Calculated properties

r²SCAN+D3(BJ)-ATM predicts that scandium orthoniobate [C2/c] has a mean electronic relative permittivity of 5.158 and a long-wavelength refractive index (mean over directions) of 2.271.